crystal, space group, case, functional, density of states N(E) averaged over approximately E_F ± 0.4 eV [states/eV per atom]
Ti6Rh7Al16, Fm-3m, "point defect Al_Rh^{0} (site 1 of 2), 29 atoms/cell", LDA, 0.416